MoS2Br12 (C2/m) by hybrid DFT (HSE06) → calculated least direct gap 1.34 eV